Calculated properties

We ran r2SCAN+rVV10 on BiCO3 (R-3m) and found that its Bi RMS displacement per axis at 298 K is 0.105 angstrom, its C RMS displacement per axis at 298 K is 0.103 angstrom and its O RMS displacement per axis at 298 K is 0.124 angstrom.
When Cu₃PSe₃S (Cm) is calculated with r²SCAN, the Cu RMS displacement per axis at 298 K is 0.128 angstrom, the P RMS displacement per axis at 298 K is 0.086 angstrom, the Se RMS displacement per axis at 298 K is 0.097 angstrom and the S RMS displacement per axis at 298 K is 0.097 angstrom.